First-principles data

At the HSE06 ΔSCF on r2SCAN geometries level, an In atom (with a share of the trapped electrons; neighbours O at 2.14, 2.17, 2.22 and 2.24 Å; nearest metal In at 2.90 Å; 4.18 Å from the defect) at interstitial H (charge -1; as a hydroxyl; nearest metals Zn at 2.2 Å, Zn at 2.7 Å, In at 2.7 Å, Zn at 2.7 Å and Zn at 2.8 Å) in amorphous InGaZnO_x (In/Ga/Zn molar ratio 1/1/4) (remark: not checked against measurements; a learned potential made the glass; it may ionize in a larger cell; metals trap two of the electrons, and in HSE06 such forms are almost never as stable as charge +1; without the cell's charged background, about 0.2 eV higher per unit of positive charge) shows an In 3d core-level binding energy shift relative to the In average in the defect-free film of -0.78 eV.

According to r2SCAN-D4//ωB97X-D3(BJ), the gas-phase reaction SiCl3(CH2CH2CH3) + Si(O)(OSiH3)3 → SiCl3(CHCH2CH3) + Si(OH)(OSiH3)3 (second reactant: a molecular model of a non-bridging oxygen, which is an Si-O radical; surface modeled: silica) (remark: not checked against measurements) has an activation enthalpy at 298 K relative to the separated reactants on the doublet surface of -42.3 kJ/mol.

According to r2SCAN+rVV10//rev-vdW-DF2, CH3CH2CHC* dissociation to CH3CHCHC* + H* at the (211) surface of iridium (remark: not checked against measurements) has a reaction energy relative to isolated adsorbed species, without coadsorbate interactions of -0.72 eV.

At the r2SCAN meta-GGA level, aluminum in an interstitial position in tetragonal GeO2 shows a Bader charge of the Al atom in charge state +3 of 2.59 e.

At the transition-state theory on optB88-vdW//r2SCAN+rVV10 level, the reaction HfCp(NMe2)3 → C11H22HfN3* + H* (by C-H scission; HfCp(NMe2)3 = (cyclopentadienyl)tris(dimethylamido)hafnium) at a full inhibitor layer of octylphosphonic acid (bound by OctPO3H2 → PC8H18O3* + ½ H2; 5.4 per nm²) on W (110), bare (1.48 nm² cell, gas at 10 Pa) (remark: not checked against measurements; a surface atom is drawn up, over an unknown barrier; from a constrained structure, not a true saddle; the final products' energy is unknown; with estimated vibrations) shows a log10 of the net turnover frequency in s⁻¹ at 150 °C, neglecting competing reactions of -129.1, a log10 of the net turnover frequency in s⁻¹ at 250 °C, neglecting competing reactions of -105.8 and a log10 of the net turnover frequency in s⁻¹ at 350 °C, neglecting competing reactions of -90.0.

According to r2SCAN meta-GGA, tantalum on the zinc site in sphalerite ZnSe has a nearest-neighbor Ta-Se distance (charge state +1) of 2.54 Å and a Ta displacement from the ideal lattice site, charge state +1 of 0.04 Å.

At the ωB97M-V without VV10//ωB97X-D3(BJ) level, gaseous RhMe2 (name: dimethylrhodium) (remark: not checked against measurements) shows an electronic contribution to the mean static polarizability of 10.1 Å3.

At the HSE06 hybrid DFT level, a native germanium interstitial in zincblende Si0.5Ge0.5 (an ordered alloy, charge +1, spin 1/2, about Cs symmetry, nucleus: Si with 2 Si at 2.44 Å and 4 Ge at 2.47 to 2.62 Å, part of the defect and with the most spin) (remark: this charge is never the stable one; the isotropic part lacks core polarization) shows a Si-29 contact hyperfine constant of -110 MHz and an A_dip(²⁹Si) (A∥ = A_iso + 2A_dip) of -37.2 MHz.

According to r2SCAN meta-GGA, an In atom (bonded to 6 O; 3.02 Å from the defect) at interstitial H (charge -1; as a hydroxyl; nearest metals Zn at 2.4 Å, In at 2.6 Å, In at 2.6 Å, In at 3.0 Å and In at 3.0 Å) in amorphous In-Ga-Zn oxide (In:Ga:Zn = 4:2:3) (remark: not checked against measurements; a learned potential made the glass; it may ionize in a larger cell; metals trap two of the electrons, and in HSE06 such forms are almost never as stable as charge +1; includes a lasting rearrangement of the glass; without the cell's charged background, about 0.2 eV higher per unit of positive charge; with the core hole its sign may differ) has an In 1s BE shift (initial state only) vs. mean In BE of the defect-free film of -0.48 eV and an initial-state indium 1s core-electron binding energy minus that of the same atom without the defect of -0.24 eV.

According to HISS, N on O's site in amorphous In-Ga-Zn oxide (In:Ga:Zn = 4:1:1) (at an O site originally bonded to In at 2.05 Å, In at 2.18 Å, In at 2.26 Å, In at 2.46 Å) (remark: a learned potential made the glass; not checked against measurements, and a related check on crystals missed; one site in one model) has an O-vacancy filling reaction energy vs. ½N2 (q_empty = 0, q_filled = -1, E_F at CBM, favorable below zero) of 0.54 eV and an O-vacancy filling reaction energy vs. ½N2 (q_empty = +2, q_filled = -1, E_F at CBM, favorable below zero) of 0.81 eV.

According to r2SCAN+rVV10, the 10-cation-layer free-standing (11-20) slab of hexagonal wurtzite ZnO (P63mc) (with 1 H2O taken up on each face per 29 Å² cell) (remark: this method missed its lab check) has a surface energy γ (mean of both faces, relative to the crystal and free H2O at 0 K) of 0.6 J/m^2 and a ΔE_ads per H2O vs. the bare slab (exothermic if negative) of -1.424 eV.

According to r2SCAN meta-GGA, an O atom (bonded to 1 In, 1 Ga and 2 Zn; 2.97 Å from the defect) at an O vacancy holding two H (charge +2; as one H on metal and a hydroxyl; the missing O was bonded to 2 In and 2 Zn; nearest metals Zn at 1.9 Å, In at 2.2 Å, In at 2.2 Å, Zn at 2.6 Å and Zn at 3.5 Å) in amorphous InGaZnO_x (In/Ga/Zn molar ratio 2/1/1) (remark: such values missed their lab check; a learned potential made the glass) has a ¹⁷O NMR quadrupolar coupling parameter C_Q of 0.83 MHz and a η_Q of 0.68.

At the CCSD(T)//ωB97X-D3(BJ) level, the homogeneous gas-phase silylation step Al(CH3)3 + Si2H6 → Al(SiH3)(CH3)2 + SiH3CH3 (remark: not checked against measurements) shows a ΔH‡ (298 K, singlet path, vs. separated reactants) of 135.1 kJ/mol.

According to GGA-PBEsol, pseudomorphic Re on Ag(110) (remark: the same calculation in r2SCAN+rVV10 missed its lab check on wetting) has a formation energy per atom of monolayer 1 relative to the unstrained bulk metal (negative = wetting) of 3.85 eV, a differential formation energy per atom of monolayer 2 (reference: unstrained bulk metal) of -0.89 eV, a differential formation energy per atom of monolayer 3 (reference: unstrained bulk metal) of -0.05 eV, a first-monolayer wetting energy per unit area relative to the bulk metal (negative = wetting) of 5.30 J/m^2, a binding energy per atom of the first monolayer relative to free atoms (positive = bound) of 4.94 eV and an energy change per atom on swapping the first monolayer with the substrate's outermost layer of -0.99 eV.

According to HSE06 hybrid DFT, interstitial H near the interface of amorphous Al2O3 on β-Ga2O3(-201) (1.2 Å into the amorphous Al2O3 from interface 2, bonded to 1 O at charge +1, bonded to 1 Ga at charge -1) (remark: one site in one model) has a net magnetic moment (spin only) in charge state +1 of 0.00 μB, a shortest bond length of the H atom, to O, charge state +1 of 0.970 Å and an IAO charge of the H atom, charge state +1 of 0.41 e.

According to r2SCAN ΔSCF on r2SCAN+rVV10 geometries, a C atom (in C9H17N2Zr; bonded to 3 H and N; one of 4 alike) of reacted ZrCp(NMe2)3 (split into C9H17N2Zr (on Mo and O) and C2H6N (on Mo)) on p(2×1)-O/Mo(110) (0.5 ML, threefold hollow) (coverage 0.89 per nm²) (remark: its lab check passed, but had no case like this; other products may be lower) has an E_B(C 1s) (E_F = 0, calibrated to one experimental line) of 285.19 eV.

According to HSE06 hybrid DFT, a vacancy of S in free-standing monolayer 1T-HfS2 (remark: depends on the cell's size; not checked against measurements) has a ΔH_f for q = 0 with α-S as the reservoir of 4.03 eV, an E_f (q = 0, Hf-rich) of 1.37 eV and an E_f (q = 0, S-rich) of 4.03 eV.

According to r2SCAN meta-GGA, an O atom (bonded to 2 In and 1 Zn; 3.54 Å from the defect) at interstitial H (charge +1; as a hydroxyl; nearest metals In at 2.6 Å, In at 2.6 Å, Ga at 2.8 Å, Zn at 3.1 Å and In at 3.1 Å) in reduced-density amorphous InGaZnO4 (ρ = 5.53 g cm⁻³) (remark: such values missed their lab check; a learned potential made the glass; includes a lasting rearrangement of the glass) has a ¹⁷O NMR quadrupolar coupling parameter C_Q of 5.44 MHz and a η_Q of 0.21.

At the r2SCAN meta-GGA level, an O atom (bonded to 3 Ga; 3.73 Å from the defect) at interstitial H (charge -1; as a hydroxyl; nearest metals Ga at 2.6 Å, Ga at 2.6 Å, Ga at 2.8 Å, Ga at 2.9 Å and Ga at 3.1 Å) in Ga2O3 with an amorphous structure (remark: not checked against measurements; a learned potential made the glass; metals trap two of the electrons, and in HSE06 such forms are almost never as stable as charge +1; includes a lasting rearrangement of the glass; without the cell's charged background, about 0.2 eV higher per unit of positive charge; with the core hole its sign may differ) shows an O 1s BE shift (initial state only) vs. mean O BE of the defect-free film of 0.33 eV and an initial-state oxygen 1s core-electron binding energy minus that of the same atom without the defect of 0.10 eV.

According to r2SCAN+rVV10, the ligand transfer F* + SiCl4 → Cl* + SiFCl3, which hands Cl to a top Si atom (originally bonded to 3 O and 1 F) on am-SiO2 with 4.1 F per nm² of surface (1.45 nm² cell) (remark: not checked against measurements; one patch of a glass that a learned potential made) has a binding energy of the reactant on the surface before reaction (negative if bound) of -0.53 eV, an overall reaction energy, separated reactants to separated products of 0.03 eV, a reaction energy before product desorption, relative to the separated reactants of -0.13 eV and a ΔE_des of the gaseous product of 0.16 eV.

At the rev-vdW-DF2 level, AlH(CH3)2/γ-TiAl(110) (Al-terminated) shows a ZPE change on adsorption of 0.02 eV, a net QTAIM charge on the adsorbate of -1.14 e, a ΔΦ (after minus before adsorption) at one adsorbate per 1.37 nm² of -0.16 eV and a highest harmonic vibrational frequency of the adsorbate of 3000 cm⁻¹.

According to a mean-field microkinetic model on RPBE//rev-vdW-DF2 (worse than guessing on published processes), Rh growth on Rh(111) by thermal ALD, half-cycle A: RhF6, half-cycle B: N2H4 (doses: 10 Pa for 2 s then 100 Pa for 10 s, with 5 s purges) (remark: this model missed its lab check; saturation is unsure, as dense layers rebuild the surface; near this end, etching may be this functional's error) has a T_max of the ALD window (temperature scan from 50 to 400 °C) of 325 °C.

At the r2SCAN-D4//ωB97X-D3(BJ) level, the gas-phase electron-impact dissociative ionization GaCl(NH2)2 + e⁻ → Cl⁺ + Ga(NH2)2 + 2e⁻ (remark: not checked against measurements) shows a thermodynamic energy threshold E_thr at 0 K of 17.53 eV.

According to r2SCAN meta-GGA, In2O3 (Ia-3) with Sn on 3.12% of the In sites (9.5×10²⁰ cm⁻³) (periodic array of neutral dopants, site beside 6 O, at the undoped r2SCAN lattice, site symmetry -3, no spin-orbit coupling) (remark: the same calculation in HSE06 missed its lab check; another form is close in energy, and other methods may prefer it) has a theoretical change in E_g with doping (host-like valence edge to host-like conduction edge) of -0.053 eV.